DFT results

| Crystal | Symmetry | System | Functional | Surface energy [J/m²] |
|---|---|---|---|---|
| RuNiAl$_{2}$(110) slab | P4/mmm, tetragonal | film thickness 6.3 Å | PBEsol | 2.18 |